DFT results

Rh on Ti's site in rutile TiO2 in P42/mnm (charge +1, spin 1, about Cs symmetry, nucleus: Ti with 6 O at 1.92 to 2.04 Å, 2.99 Å from the atom with the most spin, mean of 2 alike) was studied in HSE (remark: not checked against measurements), where its ⁴⁷Ti quadrupolar coupling constant equals -21.9 MHz and its EFG asymmetry parameter η equals 0.30.
Within PBEsol on HSE06 geometries, the complex formed by a Ti atom occupying an Al lattice site and the H interstitial in aluminum nitride (charge -2, spin 1, about Cs symmetry, nucleus: Ti with 1 H at 1.76 Å and 4 N at 2.11 to 2.19 Å, part of the defect and with the most spin) (remark: not checked against measurements) is found to have a ⁴⁷Ti quadrupolar coupling constant of -34.1 MHz.